Calculations on Al3 As4 In2 N1 (space group Imm2) with AM05 (remark: doubtful: it includes the strain energy of another functional's geometry) yield an energy relative to the composition-weighted average of In₅NAs₄ and Al₅NAs₄ in their Imm2 forms of 56.62 meV per atom.